ZnGa2SiAsP3 [Cm]; r2SCAN+D4; energy of mixing from ZnGa2SiAs4 and ZnGa2SiP4 in the I-42m structure 4.001 meV/atom